Simulation summary

Y-Pd-Ga compound Y₂PdGa (Fm3̄m) by HSE => mean density of states in a window of roughly ±0.2 eV centred on EF 0.531 states/eV per atom, mean Fermi velocity ⟨vF⟩ 5.600 10⁵ m/s
InGa2AlAs4 (Amm2), neutral Ga vacancy, 64-atom cell, from the pure elements by DFT-LDA (remark: doubtful: it includes the strain energy of another functional's geometry) => formation energy E_f 3.3 eV
corundum-type Ti₂O₃, Li incorporated on the Ti sublattice (LiTi), 1 of 16 replaced by GGA-PBEsol => substitution energy E_sub 0.2 eV
Pd4Ni (I4/mmm), (001) surface, 9.3 Å film by SevenNet-0 (machine-learned potential) => γ_surf 1.4 J m⁻²
TiMoReS6, neutral S vacancy (next to 2 Mo and 1 Ti) in a sheet, 27-atom cell by TASK => electron work function 5.3 eV
titanium tungsten silicide TiWSi₄ (C2/m), (100)-oriented surface, 13.6 Å thick by DFT-LDA => calculated band gap 0.0 eV
Sc-Pd-Sn compound ScPd₆Sn₂ (P6̄2m) by GGA-PBEsol => E_f -0.6 eV/atom
yttrium aluminum silicide YAlSi₂ (P3̄m1), neutral vacancy on the Si sublattice (VSi) (4-fold site), 32-site supercell by HSE => mean density of states in a window of roughly ±0.4 eV centred on EF 0.273 states/eV per atom